compound	symmetry	case	functional	result	measured
RuPd₂NiGe₂	P4̄m2, tetragonal	+0.5% [001] uniaxial strain	SOGGA	mean density of states in a window of roughly ±0.2 eV centred on E_F 0.784 states/eV per atom; strain energy E_s 0.188 meV atom⁻¹; applied uniaxial stress (σ > 0 for tension) 0.852 GPa	-
WAl₂	Cmcm, orthorhombic	-	HSE06 hybrid DFT	mean density of states in a window of roughly ±0.2 eV centred on E_F 0.166 states/eV per atom	-
WReS₃Te	P3m1, trigonal	sheared by +2.25% between the [0001] and [11̄00] axes	HISS	mean density of states in a window of roughly ±0.2 eV centred on E_F 0.343 states/eV per atom	-
PtCu₂Al	F4̄3m, cubic	-	DFT-LDA	mean density of states in a window of roughly ±0.2 eV centred on E_F 0.309 states/eV per atom; average Fermi velocity 10.32 10⁵ m/s	-
Ba₂TiTaO₆	P4/mmm, tetragonal	at the lattice parameters of Ba₂AlTaO₆	DFT-LDA	mean density of states in a window of roughly ±0.2 eV centred on E_F 0.205 states/eV per atom	-
B19 VPt	-	+0.8% [010] uniaxial strain	HSE06 hybrid DFT	mean density of states in a window of roughly ±0.2 eV centred on E_F 0.756 states/eV per atom; average Fermi velocity 4.102 10⁵ m/s; strain energy E_s 1.328 meV atom⁻¹; applied uniaxial stress (σ > 0 for tension) 3.852 GPa	-
Mo₄W₅	P3̄m1, trigonal	sheared by +3% between the [11̄00] and [0001] axes	r2SCAN+rVV10+SOC	mean density of states in a window of roughly ±0.2 eV centred on E_F 0.464 states/eV per atom; strain energy E_s 6.695 meV atom⁻¹; shearing stress 4.690 GPa	-
orthorhombic ruthenium diboride	-	-	rMS-RPBEl	mean density of states in a window of roughly ±0.2 eV centred on E_F 0.199 states/eV per atom	-
Ca4Cu	Pm-3m	-	r2SCAN meta-GGA	mean density of states in a window of roughly ±0.2 eV centred on E_F 0.893 states/eV per atom; ħω_p (directional average) 3.752 eV; mean ρ_0 × λ over crystal directions 18.54 10⁻¹⁶ Ω m²	-
SiSe2F5	C2/m	-	r2SCAN meta-GGA	mean density of states in a window of roughly ±0.2 eV centred on E_F 0.111 states/eV per atom	-
MoCuZn	P4mm	on the lattice of MoIrZn	DFT (PBEsol)	mean density of states in a window of roughly ±0.2 eV centred on E_F 0.460 states/eV per atom; ħω_p (directional average) 5.260 eV; Drude ħω_p (ab-plane component) 5.740 eV; intraband plasma frequency ω_p (E ∥ c) 4.136 eV; mean ρ_0 × λ over crystal directions 11.07 10⁻¹⁶ Ω m²; (ρλ)_ab 9.740 10⁻¹⁶ Ω m²	-
Ti2Mo2GeSi	P4mm	on the lattice of Ti2V2GeSi	r2SCAN meta-GGA	mean density of states in a window of roughly ±0.2 eV centred on E_F 0.553 states/eV per atom; ħω_p (directional average) 4.914 eV; Drude ħω_p (ab-plane component) 5.558 eV; intraband plasma frequency ω_p (E ∥ c) 3.265 eV; mean ρ_0 × λ over crystal directions 10.74 10⁻¹⁶ Ω m²; (ρλ)_ab 8.791 10⁻¹⁶ Ω m²	-
L12 MnNi₃	-	+1% [001] uniaxial strain	DFT-LDA	mean density of states in a window of roughly ±0.2 eV centred on E_F 1.316 states/eV per atom; average Fermi velocity 2.142 10⁵ m/s; spin polarization P close to the Fermi level 16.59 %; highest spin magnetic moment among all atomic sites 3.059 Bohr magnetons	unstrained MnNi3 (Pm-3m): ordered moment 3.2 μB (for Mn, ordered alloy)
BaAuZn₃	I4mm, tetragonal	-	DFT (PBEsol)	mean density of states in a window of roughly ±0.2 eV centred on E_F 0.581 states/eV per atom; ħω_p (directional average) 5.027 eV; Drude ħω_p (ab-plane component) 5.417 eV; intraband plasma frequency ω_p (E ∥ c) 4.137 eV; mean ρ_0 × λ over crystal directions 12.57 10⁻¹⁶ Ω m²; (ρλ)_ab 10.71 10⁻¹⁶ Ω m²	-
InAl₃N₃As	P3m1, trigonal	-	BEEF-vdW	mean density of states in a window of roughly ±0.2 eV centred on E_F 0.133 states/eV per atom	-
PtNiB2	Pmn21	on the lattice of CoNiB2	HSE06 hybrid DFT	mean density of states in a window of roughly ±0.2 eV centred on E_F 0.245 states/eV per atom	-
LaAuZn₃	I4mm, tetragonal	at the lattice parameters of SrAuZn₃	DFT (PBEsol)	mean density of states in a window of roughly ±0.2 eV centred on E_F 0.720 states/eV per atom; ħω_p (directional average) 5.223 eV; Drude ħω_p (ab-plane component) 5.545 eV; intraband plasma frequency ω_p (E ∥ c) 4.509 eV; mean ρ_0 × λ over crystal directions 10.23 10⁻¹⁶ Ω m²; (ρλ)_ab 8.760 10⁻¹⁶ Ω m²	-
SrAlPt₂Sn	I4̄m2, tetragonal	-	HSE06 hybrid DFT	mean density of states in a window of roughly ±0.2 eV centred on E_F 0.414 states/eV per atom	-
TiPdZn₂	Pmmn, orthorhombic	-	DFT-LDA	mean density of states in a window of roughly ±0.2 eV centred on E_F 0.535 states/eV per atom	-
Ti₃ZnC	Pm3̄m, cubic	-	DFT (PBEsol)	mean density of states in a window of roughly ±0.2 eV centred on E_F 0.617 states/eV per atom; isotropic shear modulus μ (Hill approximation) 115.1 GPa; E_VRH 279.1 GPa; second-order elastic constant C11 368.3 GPa; second-order elastic constant C12 58.61 GPa; second-order elastic constant C44 94.21 GPa	-
Ru₃Pt₂Ni	P4/mmm, tetragonal	-	HSE06 hybrid DFT	mean density of states in a window of roughly ±0.2 eV centred on E_F 0.883 states/eV per atom	-
Ti7Ge	Pm-3	-	r2SCAN meta-GGA	mean density of states in a window of roughly ±0.2 eV centred on E_F 1.492 states/eV per atom	-
TaRuNiCu	I4̄m2, tetragonal	-	WC	mean density of states in a window of roughly ±0.2 eV centred on E_F 0.604 states/eV per atom; average Fermi velocity 3.887 10⁵ m/s	-
As₄Te₃	R3̄m, rhombohedral	-	HSE06 hybrid DFT	mean density of states in a window of roughly ±0.2 eV centred on E_F 0.072 states/eV per atom	-
RuPtZnAl	F-43m	-	revTPSS	mean density of states in a window of roughly ±0.2 eV centred on E_F 0.288 states/eV per atom; average Fermi velocity 7.926 10⁵ m/s	-
Ni₇Zn	Fm3̄m, cubic	-	SCAN	mean density of states in a window of roughly ±0.2 eV centred on E_F 0.936 states/eV per atom; spin polarization P close to the Fermi level -64.77 %; highest spin magnetic moment among all atomic sites 0.767 Bohr magnetons	-
D022 tantalum trialuminide	-	+2% (001) biaxial strain	HSE06 hybrid DFT	mean density of states in a window of roughly ±0.2 eV centred on E_F 0.109 states/eV per atom; strain energy E_s 13.02 meV atom⁻¹; mean in-plane stress (negative in compression) 6.365 GPa	-
BaLaPt₂Bi₂	P3̄m1, trigonal	-	DFT-LDA	mean density of states in a window of roughly ±0.2 eV centred on E_F 0.486 states/eV per atom	-
BaLuPd₂Ga₂	P3̄m1, trigonal	-	DFT (PBEsol)	mean density of states in a window of roughly ±0.2 eV centred on E_F 0.669 states/eV per atom; isotropic shear modulus μ (Hill approximation) 19.06 GPa; E_VRH 52.19 GPa; second-order elastic constant C11 120.9 GPa; second-order elastic constant C12 65.34 GPa; second-order elastic constant C13 45.05 GPa	-
TaCuGa₂	P4/mmm, tetragonal	-	DFT (PBEsol)	mean density of states in a window of roughly ±0.2 eV centred on E_F 0.228 states/eV per atom; average Fermi velocity 7.406 10⁵ m/s; isotropic shear modulus μ (Hill approximation) 81.67 GPa; E_VRH 209.5 GPa; second-order elastic constant C11 247.1 GPa; second-order elastic constant C12 116.5 GPa	-
BaAu2GaGe	I-4m2	-2.25% biaxial strain in the (110) plane, other dimensions held	rev-vdW-DF2	mean density of states in a window of roughly ±0.2 eV centred on E_F 0.456 states/eV per atom; strain energy E_s 11.12 meV atom⁻¹; mean in-plane stress (negative in compression) -3.559 GPa	-
BaSrSnGe	Amm2, orthorhombic	-	HSE12s	mean density of states in a window of roughly ±0.2 eV centred on E_F 0.279 states/eV per atom; average Fermi velocity 4.339 10⁵ m/s	-